Simulation summary

CN, (010) film, about 11 Å thick, with Ge for the outermost C by PBEsol+SOC -> near-Fermi-level density of states (DOS, window half-width ≈ 0.2 eV) 0.184 states/eV per atom